DFT results

- Cr2N (P-31m), at 600 K: DFT-r2SCAN frequency below which heat is carried (50%) 122 cm-1, frequency below which heat is carried (90%) 212 cm-1
- rock-salt LiF, calculated at 300 K: DFT-r2SCAN frequency below which heat is carried (50%) 179 cm-1, frequency below which heat is carried (90%) 294 cm-1
- SrSnGeO5 (C2/c), calculated at 600 K: DFT-r2SCAN frequency below which heat is carried (50%) 65 cm-1, frequency below which heat is carried (90%) 272 cm-1
- CaSnB2S6 (R-3), calculated at 600 K: DFT-r2SCAN frequency below which heat is carried (50%) 41 cm-1, frequency below which heat is carried (90%) 159 cm-1
- Ca2TeF2 (I4/mmm), calculated at 300 K: DFT-r2SCAN frequency below which heat is carried (50%) 67 cm-1, frequency below which heat is carried (90%) 264 cm-1
- Zn2GeO4 (P4122), calculated at 600 K: DFT-r2SCAN frequency below which heat is carried (50%) 57 cm-1, frequency below which heat is carried (90%) 106 cm-1
- Mg2HgZn2Se5 (I-4m2), calculated at 300 K: r²SCAN+rVV10 frequency below which heat is carried (50%) 62 cm-1, frequency below which heat is carried (90%) 109 cm-1
- SrZn2O3 (Immm), calculated at 300 K: DFT-r2SCAN frequency below which heat is carried (50%) 69 cm-1, frequency below which heat is carried (90%) 251 cm-1
- CaIr(BO3)2 (R-3), calculated at 300 K: DFT-r2SCAN frequency below which heat is carried (50%) 77 cm-1, frequency below which heat is carried (90%) 180 cm-1
- MgCdS2 (P-4m2), calculated at 300 K: DFT-r2SCAN frequency below which heat is carried (50%) 42 cm-1, frequency below which heat is carried (90%) 124 cm-1
- InAl3As4 (P-43m), calculated at 600 K: DFT-r2SCAN frequency below which heat is carried (50%) 55 cm-1, frequency below which heat is carried (90%) 123 cm-1
- La3BeInS7 (P63), calculated at 300 K: DFT-r2SCAN frequency below which heat is carried (50%) 34 cm-1, frequency below which heat is carried (90%) 100 cm-1
- spinel MgCr2S4, calculated at 600 K: DFT-r2SCAN frequency below which heat is carried (50%) 66 cm-1, frequency below which heat is carried (90%) 171 cm-1
- SrY2O4 (Pnma), calculated at 600 K: DFT-r2SCAN frequency below which heat is carried (50%) 70 cm-1, frequency below which heat is carried (90%) 217 cm-1
- Ga2Te2Se (Cc), calculated at 600 K: r²SCAN+rVV10 frequency below which heat is carried (50%) 25 cm-1, frequency below which heat is carried (90%) 74 cm-1
- MgCO3 (P321), calculated at 600 K: DFT-r2SCAN frequency below which heat is carried (50%) 129 cm-1, frequency below which heat is carried (90%) 254 cm-1
- Sr3CaSn4O12 (Pm), calculated at 300 K: DFT-r2SCAN frequency below which heat is carried (50%) 65 cm-1, frequency below which heat is carried (90%) 258 cm-1
- Ca3NiMnO6 (R-3c), calculated at 300 K: r²SCAN+U frequency below which heat is carried (50%) 79 cm-1, frequency below which heat is carried (90%) 237 cm-1
- HoTaO4 (P2/c), at 300 K: DFT-r2SCAN frequency below which heat is carried (50%) 65 cm-1, frequency below which heat is carried (90%) 288 cm-1
- Cu2As2Se5 (C2/m), calculated at 300 K: r²SCAN+rVV10 frequency below which heat is carried (50%) 33 cm-1, frequency below which heat is carried (90%) 104 cm-1
- Nb2FePtSn2 (I-42d), at 300 K: DFT-r2SCAN frequency below which heat is carried (50%) 55 cm-1, frequency below which heat is carried (90%) 159 cm-1
- V2O3(SeO4)2 (C2/c), calculated at 600 K: DFT-r2SCAN frequency below which heat is carried (50%) 49 cm-1, frequency below which heat is carried (90%) 250 cm-1
- GdScBr6 (C2), at 300 K: r²SCAN+rVV10 frequency below which heat is carried (50%) 22 cm-1, frequency below which heat is carried (90%) 72 cm-1
- Cr2UO6 (P-31m), at 600 K: r²SCAN+U frequency below which heat is carried (50%) 82 cm-1, frequency below which heat is carried (90%) 253 cm-1